DFT results

crystal; symmetry; case; method; remark; cell volume per atom [Å³ per atom]
trigonal ordered Sn0.75Si0.25; P3m1, no. 156; -; DFT (LDA); -; 29.8
trigonal ordered Si0.25Ge0.75; P3m1, no. 156; +2% biaxial strain in the (0001) plane; CHGNet 0.3.0 (machine-learned potential); -; 23.3
monoclinic NiPtCo2Si4; Pm, no. 6; +2.4% uniaxial strain along [010]; DFT (r2SCAN); -; 12.6
Ga3Al2As4Sb; R3m; -; DFT (PBEsol); -; 23.9
hexagonal Mn2PI; P-6m2, no. 187; -; PET-OMat-S (machine-learned potential); not the ground state; 19.3
Y3InN4; C2/m; C2/m order with 42% unlike pairs; DFT (PBE); -; 14.4
In2PBr; P-6m2; -; DFT (LDA); -; 33.3
cubic SnAuAgLi; F-43m, no. 216; -; PET-OMat-S (machine-learned potential); -; 18.5